{"compound": "SrMg2In9", "space_group": "P4/mmm, #123", "system": "point defect C_{i}^0, supercell size: 24 atoms", "method": "vdW-DF3-opt1", "near-Fermi-level density of states (DOS, window half-width ≈ 0.4 eV) [states/eV per atom]": 0.438}
{"compound": "LiBa3Ru2O9", "space_group": "P-3m1", "method": "LDA", "near-Fermi-level density of states (DOS, window half-width ≈ 0.4 eV) [states/eV per atom]": 0.623}
{"compound": "ordered FrCl0.25Br0.75", "space_group": "Pm-3m, #221", "system": "point defect Te_{Br}, 1/12 substitution", "method": "r²SCAN", "net μ_spin per cell [μ_B]": 1, "maximum spin magnetic moment on a single atom [μ_B]": 0.804}
{"compound": "Hf2Ni4ZnAl", "space_group": "P-3m1, #164", "system": "(10-10) slab, film 3.5 angstroms in thickness", "method": "HSE06", "E_vac − E_F [eV]": 3.66}
{"compound": "CoBr2", "space_group": "P-3m1", "system": "sheet, 4 layers", "method": "r²SCAN", "ionisation energy [eV]": 6.63}
{"compound": "MgYPd", "system": "(001) surface slab, approximately 13 Å thick, indexed in the unit cell of the ordered structure", "method": "PBEsol", "E_vac − E_F [eV]": 3.15}
{"compound": "double perovskite Sr2LuNbO6", "system": "(010) slab, film 5.8 angstroms in thickness", "method": "HISS", "remark": "doubtful: it includes the strain energy of another functional's geometry", "specific surface energy [J/m^2]": 1.15}
{"compound": "BeZn4S5", "space_group": "I-4m2, #119", "system": "point defect Cu_{Zn} (site 2 of 2), 1/20 substitution", "method": "r²SCAN", "lattice parameter a [Å]": 3.714, "unit-cell edge length c [Å]": 26.70, "mean dopant-site bond length (CN = 4) [Å]": 2.286, "change in average atomic volume [%]": -0.381}
{"compound": "Sr2Pd4P3Sb", "space_group": "P-4m2", "method": "r2SCAN+SOC", "near-Fermi-level density of states (DOS, window half-width ≈ 0.4 eV) [states/eV per atom]": 0.463}
{"compound": "MgCd2S2Te", "space_group": "P3m1, #156", "method": "HSE06", "calculated band-gap energy [eV]": 1.01}
{"compound": "Hf5Si3", "space_group": "P-31m, #162", "method": "r²SCAN", "lattice parameter a [Å]": 7.865, "unit-cell edge length c [Å]": 5.475}
{"compound": "ordered Sn0.5GeSi1.5N4", "space_group": "R-3m, #166", "system": "point defect As_{N} (next to 1 Ge and 3 Si), 1/16 substitution", "method": "HSE06", "ΔE_sub [eV]": 4.38}
{"compound": "LiBa2AgP2", "space_group": "P-6m2, #187", "system": "(11-20) slab, film 11.1 angstroms in thickness", "method": "r2SCAN+D3(BJ)-ATM+SOC", "remark": "doubtful: it includes the strain energy of another functional's geometry", "specific surface energy [J/m^2]": 0.93}
{"compound": "WVO4", "space_group": "Pmn2_1, #31", "system": "(010) slab, film 9.4 angstroms in thickness", "method": "rev-vdW-DF2+U", "remark": "doubtful: it includes the strain energy of another functional's geometry", "specific surface energy [J/m^2]": 1.23}
{"compound": "WIr", "space_group": "P4/mmm", "system": "(110) surface, 9.7 Å film", "method": "HSE06", "near-Fermi-level density of states (DOS, window half-width ≈ 0.2 eV) [states/eV per atom]": 0.592}
{"compound": "HfVGa", "space_group": "P4/nmm, #129", "system": "(100) slab, film 9.2 angstroms in thickness", "method": "r²SCAN", "mean NN distance [Å]": 2.603, "z_max − z_min of the slab's atomic positions [Å]": 7.537, "closest atom–atom distance [Å]": 2.495}